First-principles data

formula, case, theory, remark, surface excess stress parallel to the cell edge of length 7.22 Å (positive values indicate tension) [N/m], diagonal component of the surface stress tensor perpendicular to the 7.22 Å lattice vector (tension taken as positive) [N/m], absolute shear surface stress along the 7.22 Å lattice vector [N/m]
unsupported 5-cation-layer ZrO2 (111) slab cleaved from the centrosymmetric orthorhombic Pbcn phase, "planes indexed using lattice constants 5.0, 5.6, 5.2 Å, surface oxygen replaced by NH, 2 on each face of the 48 Å² cell", r2SCAN+rVV10, not checked against measurements; the Pbcn crystal isn't quite a minimum; it may have no barrier to the lower form; only metastable, 1.65, 1.85, 0.24